DFT results

We ran PBEsol ΔSCF on r²SCAN+rVV10 geometries on a C atom (in C4H10N; bonded to 2 H, N and C; one of 2 alike) of reacted Hf(NEt2)4 (split into C12H30HfN3 (on O) and C4H10N (on Mo)) on Mo(110) slab with a p(2×1) array of O adatoms in threefold-coordinated hollows (½ monolayer) (adsorption density 0.55 nm⁻²) (remark: not checked against measurements; other products may be lower) and found that its core-level C 1s binding-energy shift (relative to C bonded to 2 H, N and C in gaseous Hf(NEt2)4, a mean over 8 such atoms, after adding the adsorbate-free surface's work function) is -0.36 eV.
When a C atom (in a molecule with no bond to the surface; bonded to 2 H, O and C) of intact adsorbed BuOH on α-cristobalite SiO2(101) with 2.4 OSiMe3 and 2.4 OH per nm² (coverage 0.61 per nm²) is calculated with HSE06 ΔSCF on r²SCAN+rVV10 geometries (remark: not checked against measurements; one of several forms of this termination), the core-level C 1s binding-energy shift (relative to C bonded to 2 H, O and C in gaseous BuOH) is -1.08 eV.